Computed values

Crystal; Space group; System; Functional; Result
HfZr3O8; Pmm2, No. 25; ε = +2% along [010], all other strain components zero; PBEsol; "average distance from each atom to its closest neighbor 2.076 angstrom; minimum distance from Hf to its nearest neighbors 2.062 angstrom; maximum first-shell Hf–neighbour separation r_max 2.078 angstrom"
Ti3NbC4; R-3m, No. 166; in the unit cell of Zr3NbC4; PBE; "average distance from each atom to its closest neighbor 2.313 angstrom; mean bond length between the Ti site and its 6 nearest neighbours 2.325 angstrom"
GaAlAsSb; R3m, No. 160; +3% (0001) biaxial strain, out-of-plane dimension fixed; PBEsol; "average distance from each atom to its closest neighbor 2.551 angstrom; minimum distance from Al to its nearest neighbors 2.583 angstrom; maximum first-shell Al–neighbour separation r_max 2.696 angstrom"
SnGe5N8; Pm, No. 6; +1.8% [001]/[010] shear strain; PBEsol; "average distance from each atom to its closest neighbor 1.849 angstrom; minimum distance from Ge to its nearest neighbors 1.804 angstrom; maximum first-shell Ge–neighbour separation r_max 1.894 angstrom"
YGaN2; P3m1; on the lattice of InGaN2; PBEsol; "average distance from each atom to its closest neighbor 1.972 angstrom; mean bond length between the Y site and its 4 nearest neighbours 2.145 angstrom"
Cu2GaScO4; P-3m1; +3.6% shear strain between [11-20] and [0001]; PBEsol; "average distance from each atom to its closest neighbor 1.884 angstrom; minimum distance from O to its nearest neighbors 1.821 angstrom; maximum first-shell O–neighbour separation r_max 2.036 angstrom"
NbSTe; R3m; on the lattice of ReSTe; r²SCAN+D3(BJ); "average distance from each atom to its closest neighbor 2.548 angstrom; mean bond length between the Nb site and its 3 nearest neighbours 2.424 angstrom"
SiGe; Pmma, No. 51; -3% (010) biaxial strain, out-of-plane dimension fixed; PBEsol; "average distance from each atom to its closest neighbor 2.340 angstrom; minimum distance from Ge to its nearest neighbors 2.367 angstrom; maximum first-shell Ge–neighbour separation r_max 2.388 angstrom"
Ge3Si5; Cm, No. 8; ε = +3% along [100], all other strain components zero; PBEsol; "average distance from each atom to its closest neighbor 2.385 angstrom; minimum distance from Si to its nearest neighbors 2.359 angstrom; maximum first-shell Si–neighbour separation r_max 2.449 angstrom"
NaAu2Ag2P4; P-3m1, No. 164; in the unit cell of NaAu2Cu2P4; LDA; "average distance from each atom to its closest neighbor 2.339 angstrom; mean bond length between the Ag site and its 4 nearest neighbours 2.427 angstrom"
CoZnTe2; P3m1, No. 156; +1.5% (11-20) biaxial strain, out-of-plane dimension fixed; PBE; "average distance from each atom to its closest neighbor 2.600 angstrom; minimum distance from Zn to its nearest neighbors 2.661 angstrom; maximum first-shell Zn–neighbour separation r_max 2.712 angstrom"
CoCr2O4; F-43m, No. 216; in the unit cell of CoGa2O4; PBE; "average distance from each atom to its closest neighbor 2.004 angstrom; mean bond length between the Cr site and its 6 nearest neighbours 2.018 angstrom"
TiVO4; Pnc2, No. 30; -3.6% (100) biaxial strain, out-of-plane dimension fixed; PBEsol; "average distance from each atom to its closest neighbor 1.832 angstrom; minimum distance from V to its nearest neighbors 1.828 angstrom; maximum first-shell V–neighbour separation r_max 1.925 angstrom"
NbZrS2Te2; -; 2D sheet, strained -2.4% along both in-plane axes; r2SCAN; "average distance from each atom to its closest neighbor 2.603 angstrom; out-of-plane distance between the outermost atoms 3.898 angstrom; minimum distance from Zr to its nearest neighbors 2.536 angstrom; maximum first-shell Zr–neighbour separation r_max 2.536 angstrom"
W3MoS8; Imm2; +0.75% shear strain between [100] and [010]; PBE+D3(BJ); "average distance from each atom to its closest neighbor 2.404 angstrom; minimum distance from Mo to its nearest neighbors 2.401 angstrom; maximum first-shell Mo–neighbour separation r_max 2.406 angstrom"
YAuO2; P63/mmc, No. 194; +3% (0001) biaxial strain, out-of-plane dimension fixed; PBE; "average distance from each atom to its closest neighbor 2.125 angstrom; minimum distance from O to its nearest neighbors 2.052 angstrom; maximum first-shell O–neighbour separation r_max 2.343 angstrom"